First-principles data

| Compound | Case | Method | Remark | Infrared intensity I<sub>⊥</sub> (per cell, field perpendicular to the surface plane) [km/mol] |
|---|---|---|---|---|
| a-SiO<sub>2</sub> (4.1 OH/nm²) | band of the bend of OH bonded to Si (mixed with the Si-O stretch of OH bonded to Si; the lower in wavenumber of 2 such; one mode per cell) at the reacting site before the step O-SiHCl2* + H2O → O-SiHCl(OH)* + HCl (earlier: SiHCl3 binds at O-H and loses Cl as HCl), in-plane cell area of 1.5 nm² | rev-vdW-DF2 | not checked against measurements; one small patch, and a learned potential made the glass | 110 |